Simulation summary

stishovite (silica) by PBEsol (remark: doubtful) → energy relative to the C2221 phase 60.15 meV per atom